* Ba3Au4Al2 (C2/m, monoclinic): r²SCAN field gradient Vzz (Al) 1.41 ×10²¹ V/m², field gradient's asymmetry (Al) 0.01, quadrupole coupling size (Al) 4.99 MHz, highest NQR line (Al) 1.50 MHz
* Nb4MoRh5 (Pmmm, orthorhombic): r²SCAN field gradient Vzz (Mo) 0.91 ×10²¹ V/m², field gradient's asymmetry (Mo) 0.87, quadrupole coupling size (Mo) 0.486 MHz, highest NQR line (Mo) 0.131 MHz
* Zr6NiC4 (Cmcm, orthorhombic): r²SCAN field gradient Vzz (Ni) -7.47 ×10²¹ V/m², field gradient's asymmetry (Ni) 0.11, quadrupole coupling size (Ni) 29.2 MHz, highest NQR line (Ni) 14.7 MHz
* Na4PdGeO6 (C2): r²SCAN field gradient Vzz (Ge) 1.82 ×10²¹ V/m², field gradient's asymmetry (Ge) 0.37, quadrupole coupling size (Ge) 8.63 MHz, highest NQR line (Ge) 1.42 MHz
* SrMgGe2 (Pnma, orthorhombic): r²SCAN field gradient Vzz (Sr) -3.09 ×10²¹ V/m², field gradient's asymmetry (Sr) 0.67, quadrupole coupling size (Sr) 22.8 MHz, highest NQR line (Sr) 3.65 MHz, field gradient Vzz (Mg) -0.67 ×10²¹ V/m², field gradient's asymmetry (Mg) 0.58
* Sr4BiNTe (Cmcm): r²SCAN+rVV10 field gradient Vzz (Bi) -15.9 ×10²¹ V/m², field gradient's asymmetry (Bi) 0.14, quadrupole coupling size (Bi) 162 MHz, highest NQR line (Bi) 27.0 MHz, field gradient Vzz (N) 2.00 ×10²¹ V/m², field gradient's asymmetry (N) 0.04
* C16H14K2N6O5 (C2): r²SCAN+rVV10 field gradient Vzz (K) 1.90 ×10²¹ V/m², field gradient's asymmetry (K) 0.84, quadrupole coupling size (K) 2.77 MHz, highest NQR line (K) 1.54 MHz
* Fr2TlVF6 (R-3m, rhombohedral): r²SCAN+U field gradient Vzz (Fr) 1.50 ×10²¹ V/m², field gradient's asymmetry (Fr) 0.00, field gradient Vzz (Tl) -0.25 ×10²¹ V/m², field gradient's asymmetry (Tl) 0.00, field gradient Vzz (V) 8.43 ×10²¹ V/m², field gradient's asymmetry (V) 0.00
* TiIrAuZn (P4mm, tetragonal): r²SCAN field gradient Vzz (Ti) 0.94 ×10²¹ V/m², field gradient's asymmetry (Ti) 0.00, quadrupole coupling size (Ti) 5.60 MHz, highest NQR line (Ti) 1.20 MHz, field gradient Vzz (Zn) 0.48 ×10²¹ V/m², field gradient's asymmetry (Zn) 0.00
* Sc3Pt3Al2 (P63/mcm): r²SCAN field gradient Vzz (Sc) 2.33 ×10²¹ V/m², field gradient's asymmetry (Sc) 0.67, quadrupole coupling size (Sc) 12.4 MHz, highest NQR line (Sc) 2.53 MHz, field gradient Vzz (Al) -0.14 ×10²¹ V/m², field gradient's asymmetry (Al) 0.00
* Rb2AuSb (Cmcm, orthorhombic): r²SCAN+rVV10 field gradient Vzz (Rb) -1.60 ×10²¹ V/m², field gradient's asymmetry (Rb) 0.52, quadrupole coupling size (Rb) 5.17 MHz, highest NQR line (Rb) 2.70 MHz, field gradient Vzz (Sb) -14.4 ×10²¹ V/m², field gradient's asymmetry (Sb) 0.06
* Y3Mg3CuAuGa (P-6, hexagonal): r²SCAN field gradient Vzz (Cu) 1.36 ×10²¹ V/m², field gradient's asymmetry (Cu) 0.00, quadrupole coupling size (Cu) 7.22 MHz, highest NQR line (Cu) 3.61 MHz, field gradient Vzz (Ga) 2.54 ×10²¹ V/m², field gradient's asymmetry (Ga) 0.00
* K2SeS2O6 (P21/c): r²SCAN field gradient Vzz (Se) -60.4 ×10²¹ V/m², field gradient's asymmetry (Se) 0.38
* Co5Al2GeB2 (P4/mbm, tetragonal): r²SCAN field gradient Vzz (Al) 1.42 ×10²¹ V/m², field gradient's asymmetry (Al) 0.51, quadrupole coupling size (Al) 5.03 MHz, highest NQR line (Al) 1.44 MHz, field gradient Vzz (Ge) 5.64 ×10²¹ V/m², field gradient's asymmetry (Ge) 0.00
* Hf2TaIn (P4/mmm, tetragonal): r²SCAN field gradient Vzz (Hf) 2.42 ×10²¹ V/m², field gradient's asymmetry (Hf) 0.00, quadrupole coupling size (Hf) 197 MHz, highest NQR line (Hf) 42.3 MHz, field gradient Vzz (Ta) 30.7 ×10²¹ V/m², field gradient's asymmetry (Ta) 0.00
* Cs2YGaCl6 (P21/c, monoclinic): r²SCAN+rVV10 field gradient Vzz (Cs) 2.94 ×10²¹ V/m², field gradient's asymmetry (Cs) 0.57, quadrupole coupling size (Cs) 0.244 MHz, highest NQR line (Cs) 0.051 MHz, field gradient Vzz (Y) 0.33 ×10²¹ V/m², field gradient's asymmetry (Y) 0.85
* ScPtIn2 (Cmcm, orthorhombic): r²SCAN field gradient Vzz (Sc) 4.27 ×10²¹ V/m², field gradient's asymmetry (Sc) 0.80, quadrupole coupling size (Sc) 22.7 MHz, highest NQR line (Sc) 4.54 MHz, field gradient Vzz (In) 6.55 ×10²¹ V/m², field gradient's asymmetry (In) 0.01
* Lu2O2(CO3) (lutetium oxycarbonate) (Cmcm, orthorhombic): r²SCAN field gradient Vzz (Lu) -6.86 ×10²¹ V/m², field gradient's asymmetry (Lu) 0.69, quadrupole coupling size (Lu) 579 MHz, highest NQR line (Lu) 118 MHz, field gradient Vzz (C) 2.90 ×10²¹ V/m², field gradient's asymmetry (C) 0.22
* K2Tl2P2S6 (C2/m, monoclinic): r²SCAN+rVV10 field gradient Vzz (P) 1.43 ×10²¹ V/m², field gradient's asymmetry (P) 0.16
* ZnBe3Se4 (P-43m, cubic): r²SCAN field gradient Vzz (Zn) 0.00 ×10²¹ V/m², field gradient Vzz (Be) -0.092 ×10²¹ V/m², field gradient's asymmetry (Be) 0.00, quadrupole coupling size (Be) 0.118 MHz, highest NQR line (Be) 0.059 MHz, field gradient Vzz (Se) -1.61 ×10²¹ V/m²
* Mo8Fe (I4/mmm, tetragonal): r²SCAN field gradient Vzz (Fe) -0.39 ×10²¹ V/m², field gradient's asymmetry (Fe) 0.00
* NaScIn2F6 (R3m, rhombohedral): r²SCAN field gradient Vzz (Na) 0.23 ×10²¹ V/m², field gradient's asymmetry (Na) 0.00, quadrupole coupling size (Na) 0.575 MHz, highest NQR line (Na) 0.288 MHz, field gradient Vzz (Sc) 0.53 ×10²¹ V/m², field gradient's asymmetry (Sc) 0.00
* Sc11Ga4Al9 (Cmmm, orthorhombic): r²SCAN field gradient Vzz (Ga) 1.28 ×10²¹ V/m², field gradient's asymmetry (Ga) 0.93, quadrupole coupling size (Ga) 5.29 MHz, highest NQR line (Ga) 3.00 MHz
* AcHSe (P63/mmc, hexagonal): r²SCAN field gradient Vzz (Se) 2.17 ×10²¹ V/m², field gradient's asymmetry (Se) 0.00